When Mg2CdZnO4 (I-42m) (+2.4% biaxial strain in the (001) plane) is calculated with DFT-PBEsol, the atomic volume is 12.8 Å3/atom.

We ran DFT-r2SCAN on Ti4Ni3Cu (Pmmm) and found that its atomic volume is 13.6 Å3/atom.